Calculated properties

Compound, Functional, Remark, Result
"amorphous aluminum lutetium zirconium oxynitride (Lu/(Al+Lu+Zr) = 0.41, Zr/(Al+Lu+Zr) = 0.08, N/(N+O) = 0.38)", r²SCAN+rVV10, a learned potential made the glass, density ρ 6.397 g/cm3; Young's modulus E 142 GPa; average cation coordination number 4.91; average bond length d_avg 2.073 Å; formation energy per atom (E_form) -2.68 eV per atom
a-Hf0.37La0.31Al0.25Si0.07O1.72, r²SCAN+rVV10, a learned potential made the glass, density ρ 6.526 g/cm3; Young's modulus E 111 GPa; average cation coordination number 5.89; average bond length d_avg 2.170 Å; formation energy per atom (E_form) -3.59 eV per atom
amorphous Al51Si49 oxynitride with 26% N, r²SCAN+rVV10, a learned potential made the glass, density ρ 2.835 g/cm3; Young's modulus E 139 GPa; average cation coordination number 4.19; average bond length d_avg 1.752 Å; formation energy per atom (E_form) -2.52 eV per atom
a-Hf0.49Zr0.22Al0.16Y0.13O1.855, r²SCAN+rVV10, a learned potential made the glass, density ρ 7.148 g/cm3; Young's modulus E 144 GPa; average cation coordination number 6.12; average bond length d_avg 2.100 Å; formation energy per atom (E_form) -3.66 eV per atom
a-Ga0.14Ge0.22Te0.64, r²SCAN+rVV10, a learned potential made the glass, density ρ 5.378 g/cm3; Young's modulus E 25.1 GPa; mean coordination number 2.88; average bond length d_avg 2.671 Å; formation energy per atom (E_form) -0.0689 eV per atom
a-Al0.56Hf0.44O1.72, r²SCAN+rVV10, a learned potential made the glass, density ρ 6.505 g/cm3; Young's modulus E 154 GPa; average cation coordination number 5.44; average bond length d_avg 1.964 Å; formation energy per atom (E_form) -3.47 eV per atom
a-In0.83Mg0.12Sn0.05O1.46, r²SCAN+rVV10, a learned potential made the glass, density ρ 6.517 g/cm3; Young's modulus E 114 GPa; average cation coordination number 5.48; average bond length d_avg 2.140 Å; formation energy per atom (E_form) -1.88 eV per atom
a-Si0.5Sb0.11Te0.2Se0.19, r²SCAN+rVV10, a learned potential made the glass, density ρ 3.893 g/cm3; Young's modulus E 33.8 GPa; mean coordination number 3.12; average bond length d_avg 2.451 Å; formation energy per atom (E_form) -0.0285 eV per atom
a-Y0.59Sr0.27La0.14O1.365, r²SCAN+rVV10, a learned potential made the glass, density ρ 4.986 g/cm3; Young's modulus E 81.6 GPa; average cation coordination number 5.78; average bond length d_avg 2.362 Å; formation energy per atom (E_form) -3.56 eV per atom
a-Hf0.59Si0.15Al0.13La0.13O1.87, r²SCAN+rVV10, a learned potential made the glass, density ρ 7.193 g/cm3; Young's modulus E 113 GPa; average cation coordination number 5.79; average bond length d_avg 2.091 Å; formation energy per atom (E_form) -3.56 eV per atom
a-Sn0.65In0.35O1.82, r²SCAN+rVV10, a learned potential made the glass, density ρ 6.693 g/cm3; Young's modulus E 120 GPa; average cation coordination number 5.84; average bond length d_avg 2.099 Å; formation energy per atom (E_form) -1.77 eV per atom
"amorphous hafnium aluminum oxynitride (Al/(Hf+Al) = 0.05, N/(N+O) = 0.14)", r²SCAN+rVV10, a learned potential made the glass, density ρ 9.558 g/cm3; Young's modulus E 162 GPa; average cation coordination number 6.24; average bond length d_avg 2.105 Å; formation energy per atom (E_form) -3.41 eV per atom